Computed values

DFT-r2SCAN run on 4H-SiC in P63mc, interstitial H next to interstitial O, in its lowest form at each charge (remark: not checked against measurements) finished: lowest principal elastic dipole moment at charge +1 and EF = Ev (positive sign: defect expands the lattice) = 5.7 eV, middle of the three eigenvalues of the elastic dipole P, charge state q = +1, Fermi level pinned at the VBM, P > 0 for expansion = 11.9 eV, maximum eigenvalue of the elastic dipole tensor Pij for q = +1 and EF = E_VBM (positive = expansive) = 31.8 eV
DFT-PBEsol run on monoclinic HfO2, Hf-site vacancy complexed with a Nb-on-Hf substitution, lowest-energy state along the hop path (remark: a rival form or path lies close; not checked against measurements) finished: lowest principal elastic dipole moment at charge -3 and EF = Ev (positive sign: defect expands the lattice) = -0.1 eV, middle of the three eigenvalues of the elastic dipole P, charge state q = -3, Fermi level pinned at the VBM, P > 0 for expansion = 2.0 eV, maximum eigenvalue of the elastic dipole tensor Pij for q = -3 and EF = E_VBM (positive = expansive) = 15.4 eV
DFT-r2SCAN run on wurtzite AlN in P6_3mc, N-site vacancy complexed with a Ge-on-Al substitution, most stable configuration of each charge state (remark: not checked against measurements) finished: lowest principal elastic dipole moment at charge +2 and EF = Ev (positive sign: defect expands the lattice) = -5.2 eV, middle of the three eigenvalues of the elastic dipole P, charge state q = +2, Fermi level pinned at the VBM, P > 0 for expansion = -2.9 eV, maximum eigenvalue of the elastic dipole tensor Pij for q = +2 and EF = E_VBM (positive = expansive) = 15.1 eV
DFT-HSE06 run on corundum (Al2O3), Al-site vacancy complexed with a F-on-O substitution, most stable configuration of each charge state (remark: the supercell may bias an open shell's anisotropy; not checked against measurements) finished: lowest principal elastic dipole moment at charge -1 and EF = Ev (positive sign: defect expands the lattice) = 3.0 eV, middle of the three eigenvalues of the elastic dipole P, charge state q = -1, Fermi level pinned at the VBM, P > 0 for expansion = 7.6 eV, maximum eigenvalue of the elastic dipole tensor Pij for q = -1 and EF = E_VBM (positive = expansive) = 8.6 eV
DFT-r2SCAN run on zinc-blende GaAs, Cl interstitial defect, lowest-energy state along the hop path (remark: a rival form or path lies close; this method missed its lab check) finished: lowest principal elastic dipole moment at charge +1 and EF = Ev (positive sign: defect expands the lattice) = 6.7 eV, middle of the three eigenvalues of the elastic dipole P, charge state q = +1, Fermi level pinned at the VBM, P > 0 for expansion = 7.0 eV, maximum eigenvalue of the elastic dipole tensor Pij for q = +1 and EF = E_VBM (positive = expansive) = 23.3 eV
DFT-PBEsol run on Si2N2O in Cmc2_1, In interstitial defect, lowest-energy state along the hop path (remark: not checked against measurements) finished: lowest principal elastic dipole moment at charge +1 and EF = Ev (positive sign: defect expands the lattice) = 6.5 eV, middle of the three eigenvalues of the elastic dipole P, charge state q = +1, Fermi level pinned at the VBM, P > 0 for expansion = 7.6 eV, maximum eigenvalue of the elastic dipole tensor Pij for q = +1 and EF = E_VBM (positive = expansive) = 12.4 eV
DFT-HSE06 run on α-quartz SiO2 in P3_221, P-on-Si substitution complexed with a N-on-O substitution, most stable configuration of each charge state (remark: the supercell may bias an open shell's anisotropy; not checked against measurements) finished: lowest principal elastic dipole moment at charge +1 and EF = Ev (positive sign: defect expands the lattice) = -3.9 eV, middle of the three eigenvalues of the elastic dipole P, charge state q = +1, Fermi level pinned at the VBM, P > 0 for expansion = -1.7 eV, maximum eigenvalue of the elastic dipole tensor Pij for q = +1 and EF = E_VBM (positive = expansive) = -0.3 eV
DFT-r2SCAN run on Si-I, Mn interstitial defect complexed with B at a substitutional site, most stable configuration of each charge state finished: minimum principal component of the elastic dipole tensor for q = 0 (positive = expansive) = -9.0 eV, intermediate principal elastic dipole component, charge 0 (sign convention: positive = expansive) = -6.5 eV, maximum eigenvalue of the elastic dipole tensor Pij for q = 0 (positive = expansive) = -5.7 eV
DFT-HSE06 run on diamond (C), B interstitial defect, lowest-energy state along the hop path (remark: the same calculation in r2SCAN missed its lab check) finished: lowest principal elastic dipole moment at charge -1 and EF = Ev (positive sign: defect expands the lattice) = 21.2 eV, middle of the three eigenvalues of the elastic dipole P, charge state q = -1, Fermi level pinned at the VBM, P > 0 for expansion = 21.9 eV, maximum eigenvalue of the elastic dipole tensor Pij for q = -1 and EF = E_VBM (positive = expansive) = 65.8 eV
DFT-r2SCAN run on beta-Si3N4 in P63/m, Mn on Si's site, in its lowest form at each charge (remark: the supercell may bias an open shell's anisotropy; not checked against measurements) finished: lowest principal elastic dipole moment at charge -1 and EF = Ev (positive sign: defect expands the lattice) = 7.3 eV, middle of the three eigenvalues of the elastic dipole P, charge state q = -1, Fermi level pinned at the VBM, P > 0 for expansion = 14.3 eV, maximum eigenvalue of the elastic dipole tensor Pij for q = -1 and EF = E_VBM (positive = expansive) = 15.2 eV
RPBE run on bcc Nb, O interstitial defect, lowest-energy state along the hop path (remark: the same calculation in PBEsol missed its lab check) finished: lowest eigenvalue of the elastic dipole tensor (positive for lattice expansion) = 5.6 eV, intermediate eigenvalue of the elastic dipole tensor (positive for lattice expansion) = 5.6 eV, largest principal value of the elastic dipole tensor (positive for lattice expansion) = 12.8 eV
DD-r2SCAN run on monoclinic ZrO2, Ga-on-Zr substitution, most stable configuration of each charge state (remark: not checked against measurements) finished: lowest principal elastic dipole moment at charge -1 and EF = Ev (positive sign: defect expands the lattice) = -10.9 eV, middle of the three eigenvalues of the elastic dipole P, charge state q = -1, Fermi level pinned at the VBM, P > 0 for expansion = -2.1 eV, maximum eigenvalue of the elastic dipole tensor Pij for q = -1 and EF = E_VBM (positive = expansive) = 1.4 eV
DFT-HSE06 run on ZrHfO4 in Pc, H interstitial defect complexed with a Zr-site vacancy, atomically ordered alloy, global-minimum geometry for each charge state q (remark: not checked against measurements) finished: lowest principal elastic dipole moment at charge -1 and EF = Ev (positive sign: defect expands the lattice) = -2.4 eV, middle of the three eigenvalues of the elastic dipole P, charge state q = -1, Fermi level pinned at the VBM, P > 0 for expansion = 7.6 eV, maximum eigenvalue of the elastic dipole tensor Pij for q = -1 and EF = E_VBM (positive = expansive) = 15.4 eV
DFT-HSE06 run on zinc-blende CdTe, H interstitial defect, most stable configuration of each charge state (remark: not checked against measurements) finished: lowest principal elastic dipole moment at charge -1 and EF = Ev (positive sign: defect expands the lattice) = -1.5 eV, middle of the three eigenvalues of the elastic dipole P, charge state q = -1, Fermi level pinned at the VBM, P > 0 for expansion = 0.3 eV, maximum eigenvalue of the elastic dipole tensor Pij for q = -1 and EF = E_VBM (positive = expansive) = 1.3 eV
DD-r2SCAN run on ZnGaInO4 in P2/m, Pt-on-Ga substitution, cation-ordered supercell, global-minimum configuration found per charge state (remark: the supercell may bias an open shell's anisotropy; not checked against measurements) finished: minimum principal component of the elastic dipole tensor for q = 0 (positive = expansive) = 3.2 eV, intermediate principal elastic dipole component, charge 0 (sign convention: positive = expansive) = 5.9 eV, maximum eigenvalue of the elastic dipole tensor Pij for q = 0 (positive = expansive) = 14.0 eV
DFT-PBEsol run on B20 CoSi in P2_13, Nb-on-Co substitution (remark: not checked against measurements) finished: lowest eigenvalue of the elastic dipole tensor (positive for lattice expansion) = 17.9 eV, intermediate eigenvalue of the elastic dipole tensor (positive for lattice expansion) = 17.9 eV, largest principal value of the elastic dipole tensor (positive for lattice expansion) = 23.0 eV